1. amorphous SiO2 with 4.1 F per nm², etch step (*O)2SiF2 + Cl2(g) → (*O)SiClF2 + *OCl (Cl2 breaking the Si-O back bond), at a site where one Si atom starts bonded to F at 1.56, F at 1.58, O at 1.60, O at 1.61 Å, 1.45 nm² cell: ωB97M-V//r2SCAN+rVV10 (remark: not checked against measurements; one patch of a glass that a learned potential made; one site of one small amorphous model; the surface is metastable, as it has a lower form) reactant adsorption energy before reaction (negative means binding) -0.38 eV, product energy with respect to the separated reactants 1.38 eV, lowest reaction energy found among the sites, separated reactants to product 1.21 eV